Calculations on the (111) surface of Ba2RuH6 (space group Fm-3m) with r²SCAN+rVV10 yield a valence band maximum below the vacuum level of 2.87 eV. Calculations on the Ga2LiN4P (110) surface (space group I-4) with DFT-r2SCAN yield a valence band maximum below the vacuum level of 4.78 eV. With DFT-PBEsol, we obtain for the Na7O6P (100) surface (space group Pna2_1) a valence band maximum below the vacuum level of 2.99 eV. With r²SCAN+rVV10, we obtain for the Ga18Ni8PtS36 (001) surface (space group C2/m) a valence band maximum below the vacuum level of 4.07 eV.